Computed values

an extra Ge atom in organosilicate glass (SiCOH) with CH2 as a quarter of its bridges, charge 0, mean over cells by r2SCAN (remark: the glass is a bond-switching model) => Bader charge of Ge (at the transition state of migration) 0.48 e, net spin moment (at the transition state of migration) 0.0 μB, distance from Ge to its nearest atom (at the transition state of migration) 1.67 Å, strain energy of the glass (at the transition state of migration) 2.52 eV
Ge(100)-(2×1), with one H on each dimer atom, surface Ge atom (bonded to H and 2 Ge, and to C of the adsorbate; 0.1 Å above the adsorbate-free surface's top heavy atom) beside reacted GaMe3 (split into C2H6Ga (on Ge) and CH3 (on Ge)), coverage 0.78 per nm² by r2SCAN on r2SCAN+rVV10 geometries (remark: other products may be lower) => Bader charge of Ge (ground state) 0.67 e, Bader charge of Ge (with the core hole, counting its charge) 0.44 e